{"compound": "MnBr2", "space_group": "R-3m", "method": "HSE06 hybrid DFT", "redshift of the HSE06 gap Eg upon FM alignment of the moments [eV]": 0.60, "HSE06 electronic gap with all magnetic moments aligned parallel [eV]": 3.88}
{"compound": "BaCu4SnSe4", "space_group": "Amm2", "method": "HSE06 hybrid DFT", "heat of formation [eV/atom]": -0.68}